gold aluminum sulfide AuAlS2 in P2/c, monoclinic, (010)-oriented surface, 14.1 Å film by mTASK => IP 5.29 eV
cobalt telluride Co5Te6 in R-3, rhombohedral by PBEsol+SOC => density of electronic states g(E) within roughly 0.4 eV on either side of the Fermi level 0.786 states/eV per atom
strontium manganese fluoride SrMn2F6 in P-31m, trigonal by r2SCAN+rVV10 => electron effective mass m* 0.54 m₀
ordered Ta0.875Nb0.125 in I4/mmm, tetragonal, Zr replacing Ta (site 1 of 3), 14.3% Zr by r2SCAN => lattice parameter along the a axis 4.697 Å, c lattice constant 13.46 Å, avg. dopant–NN distance (8 neighbors) 2.929 Å, change in cell volume per atom 2.944 %
rock-salt zirconium nitride, Re replacing Zr, 1 in 16 by HSE06 => substitutional energy 5.06 eV
CsHSe, (100) film, about 10 Å thick (on the ordered crystal's own axes), with Na for the outermost Cs by r2SCAN => IP 5.12 eV
Ag2TeI4(100) surface in I4/m, tetragonal, 8.0 Å film by r2SCAN => mean nearest-neighbour (NN) spacing 2.771 Å, film thickness (nucleus to nucleus) 7.643 Å, shortest nearest-neighbor distance 2.721 Å
MgScHfFe intermetallic in P4mm, tetragonal, (110)-oriented surface, 8.6 Å film by PBEsol+DMFT => long-time d-shell moment in the paramagnet (maximum over sites) 0.228 Bohr magnetons, largest instantaneous d-shell magnetic moment 1.747 Bohr magnetons, quasiparticle mass renormalization 1.116
AgBiW2O8 in C2/m, neutral O vacancy (site 2 of 5), 24-atom cell by DD-r2SCANH => computed maximum gap around the Fermi energy 2.570 eV, computed electronic gap between occupied and empty levels 2.570 eV
sodium lithium iridium oxide Na2Li2IrO4 in C2/m, monoclinic, (001)-oriented surface, 12.0 Å film by PBEsol (remark: doubtful: so small a gap may close between the k-points) => computed electronic band gap 0.02 eV
copper hafnium selenide Cu2HfSe3 in C2/m, monoclinic, (110)-oriented surface, 11.2 Å film by HSE06 => computed Eg (direct) 1.801 eV
titanium aluminum tin carbide Ti4AlSnC2 in P-6m2, hexagonal, (11-20)-oriented surface, 6.2 Å film by PBEsol => density of electronic states g(E) within roughly 0.2 eV on either side of the Fermi level 0.792 states/eV per atom